Computed values

## cubic Ba2RuSnO6 (No. 225), neutral Sn self-interstitial, 30-atom supercell
r²SCAN results
density of states within about 0.4 eV of the Fermi energy: 0.182 states/eV per atom
spin polarization near the Fermi level: -90.56 %
total spin moment ms of the cell: 4.001 μB
maximum site-projected spin moment: 1.162 μB

## orthorhombic Ta4Ir4Al7Pb (No. 42), short dopant–dopant distance
r2SCAN+SOC results
density of states within about 0.4 eV of the Fermi energy: 0.325 states/eV per atom

## hexagonal CaPtAs (No. 187), Sr at the Ca position, 12.5% Sr doping
HSE results
remark: doubtful
density of states within about 0.4 eV of the Fermi energy: 0.261 states/eV per atom

## orthorhombic CaRh2B2 (No. 70), neutral Ca-on-Rh antisite, 30-atom supercell
GGA-PBEsol results
density of states within about 0.4 eV of the Fermi energy: 0.324 states/eV per atom

## rhombohedral WRu3Ge4 (No. 146), neutral Ge-on-Ru antisite, 32-atom supercell
r²SCAN results
density of states within about 0.4 eV of the Fermi energy: 0.517 states/eV per atom

## TaCu3Zn2 (P4/mmm), neutral Zn-on-Cu antisite (13-fold site), 24-atom cell
r²SCAN results
density of states within about 0.4 eV of the Fermi energy: 0.367 states/eV per atom

## rhombohedral BaAgZn2 (No. 160), neutral vacant Zn site (site 1 of 2), 32-atom supercell
GAM results
density of states within about 0.4 eV of the Fermi energy: 0.615 states/eV per atom

## MoPt2 (Cmcm)
r²SCAN results
density of states within about 0.4 eV of the Fermi energy: 0.549 states/eV per atom

## NbMo4SSe9, neutral vacant Se site (site 2 of 5) in a sheet, 30-atom supercell
GFN1-xTB (tight binding) results
density of states within about 0.4 eV of the Fermi energy: 0.502 states/eV per atom

## monoclinic PtNb2S4Se2 (No. 12), neutral vacant Nb site, 27-atom supercell
r²SCAN results
density of states within about 0.4 eV of the Fermi energy: 0.229 states/eV per atom

## L21 MnCu2Al, Si at the Al position, 25% Si doping
vdW-DF-cx results
remark: doubtful: the k-mesh, or the interpolation on it, may be too coarse
density of states within about 0.4 eV of the Fermi energy: 0.373 states/eV per atom
spin polarization near the Fermi level: -19.16 %

## hexagonal LaTiGe3 (No. 194), neutral vacant La site, 30-atom supercell
HSE results
density of states within about 0.4 eV of the Fermi energy: 0.220 states/eV per atom

## hexagonal Mo2CSi (No. 187), Nb at the Mo position, site fraction 1/18
DFT-LDA results
density of states within about 0.4 eV of the Fermi energy: 0.528 states/eV per atom

## Ca2Ni12P7 (P-6), Sr substituting for Ca (15-fold site), 1 in 4
HSE03 results
density of states within about 0.4 eV of the Fermi energy: 0.422 states/eV per atom

## tetragonal TiAl3 (No. 139)
GGA-PBEsol results
density of states within about 0.4 eV of the Fermi energy: 0.384 states/eV per atom

## Ni3Ti-type TiPt3, Hf at the Ti position (site 2 of 2), site fraction 1/8
HSE results
density of states within about 0.4 eV of the Fermi energy: 0.223 states/eV per atom

## ZrW2MoS8 (Pmm2)
optB88-vdW results
density of states within about 0.4 eV of the Fermi energy: 0.283 states/eV per atom

## Hf3Sn2Se5Te5 (P1), neutral Hf vacancy (site 3 of 3), 30-atom cell
r2SCAN+D3(BJ) results
remark: doubtful: the cell, or its vacuum, may be too small for this result
density of states within about 0.4 eV of the Fermi energy: 0.320 states/eV per atom

## tetragonal Pt6ZnSb (No. 123), neutral C interstitial, 32-atom supercell
GGA-PBEsol results
density of states within about 0.4 eV of the Fermi energy: 0.413 states/eV per atom

## MnFe3Si4 (R3), Mo substituting for Fe, 1 in 12
BEEF-vdW results
density of states within about 0.4 eV of the Fermi energy: 0.817 states/eV per atom
spin polarization near the Fermi level: -2.28 %
total spin moment ms of the cell: 0.801 μB
maximum site-projected spin moment: 0.325 μB

## monoclinic Au4AgIn (No. 10)
HISS results
density of states within about 0.4 eV of the Fermi energy: 0.232 states/eV per atom

## PtSSe (Cm)
rVV10 results
density of states within about 0.4 eV of the Fermi energy: 0.217 states/eV per atom

## hexagonal ZrTaMo2S8 (No. 187), Se at the S position (site 1 of 4), site fraction 1/32
HSE06+D3(BJ) results
density of states within about 0.4 eV of the Fermi energy: 0.181 states/eV per atom

## Zr5GaIn2 (I4/mcm)
r²SCAN results
density of states within about 0.4 eV of the Fermi energy: 1.012 states/eV per atom

## orthorhombic Au2Ag (No. 62), neutral Au-on-Ag antisite, 24-atom supercell
r²SCAN results
density of states within about 0.4 eV of the Fermi energy: 0.250 states/eV per atom

## rhombohedral Ag3Cu3Al (No. 160), Pd at the Ag position (site 3 of 3), site fraction 1/12
GGA-PBEsol results
density of states within about 0.4 eV of the Fermi energy: 0.289 states/eV per atom

## TaRe3S4Te4 (R3m), Sb substituting for Ta, 1 in 4
MS-PBEl results
density of states within about 0.4 eV of the Fermi energy: 0.391 states/eV per atom

## Ta2Co3Al3 (P-4m2)
SOGGA results
density of states within about 0.4 eV of the Fermi energy: 1.008 states/eV per atom
spin polarization near the Fermi level: -6.32 %
maximum site-projected spin moment: 0.562 μB

## orthorhombic Y4C5 (No. 55), Ge at the C position (site 3 of 3), site fraction 1/20
r²SCAN results
density of states within about 0.4 eV of the Fermi energy: 0.298 states/eV per atom

## orthorhombic Zr3Ni4Si4 (No. 71), Hf at the Zr position (12-fold site), site fraction 1/9
r2SCAN+rVV10 results
density of states within about 0.4 eV of the Fermi energy: 0.370 states/eV per atom

## Ga4NP3 (Pmm2), S substituting for P (site 1 of 2), 1 in 12
GGA-PBEsol results
density of states within about 0.4 eV of the Fermi energy: 0.104 states/eV per atom

## tetragonal LaScRhSi2 (No. 119), Al at the Si position, site fraction 1/10
HSE results
density of states within about 0.4 eV of the Fermi energy: 0.317 states/eV per atom